Calculated properties

Crystal  Space group  Case  Method  Remark  Bulk elastic modulus [GPa]  experimental value
Mg2Mn3AlTe8  R-3m  -  SevenNet-0 (machine-learned potential)  -  35  -
TiCoSi4  Amm2  -  SevenNet-l3i5 (machine-learned potential)  -  137  -
TaAs  I4_1md  -  PBEsol  -  191  -
In2PSb  R3m  -  PET-MAD-S 1.6 (machine-learned potential)  -  52  -
NbCo3  Pm-3m  fixed NbZn3 cell  PBEsol  -  71  -
Li2TaAsO6  R-3  -  PET-OMAD-S (machine-learned potential)  -  164  -
ZrSiC2  P6_3mc  -  SevenNet-l3i5+D3(BJ) (machine-learned potential)  doubtful: the cell is unstable against strain in DFT  136  -
Ga4SbP3  P-43m  fixed Al4SbP3 cell  PBEsol  -  69  -
InN  F-43m  -  LAK  -  125  InN (wurtzite, P63mc): bulk modulus 140 GPa (X-ray)
Nb4AsP3  Cc  Cc-type order, 50% pairs of dissimilar atoms  PET-MAD-S 1.6 (machine-learned potential)  -  166  -
Pb6S3Se2Te  P2/m  -  PET-OMat-S (machine-learned potential)  -  47  -
Nb2S5  I4/mmm  -  SevenNet-l3i5 (machine-learned potential)  doubtful: it relaxed to a cell whose proportions differ from the given one's by over 8%  53  -
HfTiN2  P-6m2  -  SevenNet-l3i5 (machine-learned potential)  -  277  -
AlB2-type ZrB2  -  -  PET-OMAD-S (machine-learned potential)  -  221  bulk modulus 215 GPa (AlB2 type)
SnSi4C5  R3m  -  PBE  -  185  -
Cu3Au-type FeAu3  -  -  EAM (force field)  not the ground state  181  -
In2Ga3Sb2As3  Imm2  -  PET-OMAD-S (machine-learned potential)  -  52  -
HfNbSi2  Pmmm  -  PET-OMat-S (machine-learned potential)  -  142  -
body-centered cubic W  -  -  LDA  -  341  bulk modulus 310.6 GPa (bcc, 298 K)
PbMg3Se2Te2  Pm  -  SevenNet-l3i5 (machine-learned potential)  -  30  -
Mo3AlC2  P63/mmc  -  PET-OMat-S (machine-learned potential)  -  210  -
fcc Ti  -  -  r²SCAN  -  113  Ti (P63/mmc): bulk modulus 109.4 GPa (isothermal, piston-cylinder compression)
Au3CuSi4  P2/m  -  PET-MAD-S 1.6 (machine-learned potential)  -  122  -
Ga4P2AsSb  Pm  -  PET-OMat-S+D3(BJ) (machine-learned potential)  -  66  -
RuTaO4  Cmmm  -  MACE-MPA-0 (machine-learned potential)  -  200  -
Fe9Co5Ni2  P4/mmm  -  PET-OMat-S (machine-learned potential)  -  169  -
BaHgO2  R-3m  -  PBE+D3(BJ)  -  48  -
NiSi2  Fm-3m  -  MACE-MPA-0 (machine-learned potential)  -  164  -
VWO5  Pmn21  -  MACE-MPA-0 (machine-learned potential)  -  132  -
RbMgF3  Pm-3m  fixed KMgF3 cell  r²SCAN  -  103  -
B1 NdTe  -  -  MACE-MPA-0 (machine-learned potential)  -  57  -
YInGa2O6  P-3m1  -  r²SCAN  -  189  -